Compound & Symmetry & Functional & Density of states within about 0.4 eV of the Fermi level [states/eV per atom] & Shear modulus (Hill average) [GPa] & Young's modulus (Hill average) [GPa] & Highest zone-centre vibration of the computed cell [cm⁻¹] & Energy of mixing from MgYCu and CdYCu in the P-62m structure [meV/atom] & Poisson's ratio (Hill average) \\
\hline
Mg2CdY3Cu3 & Amm2 & PBEsol & 0.792 & 26.98 & 71.76 & 266.2 & -6.430 & 0.330 \\